First-principles data

LiCr(TeO3)2 in P21 by r²SCAN+U → density 5.03 g/cm³, energy above competing phases 16 meV/atom